{"compound": "bare TiN(100)", "system": "tris(methylcyclopentadienyl)yttrium adsorbed on a full inhibitor layer of butanethiol (bound by BuSH → C4H9S* + ½ H2; 5.6 per nm²), less one molecule per cell,, 1.78 nm² cell", "method": "transition-state theory on rev-vdW-DF2//r2SCAN+rVV10", "remark": "not checked against measurements; its electronic state is in doubt; the reference layer relaxed to a lower form; with estimated vibrations", "log10(k_des/s⁻¹) for molecular desorption at 150 °C": 12.7}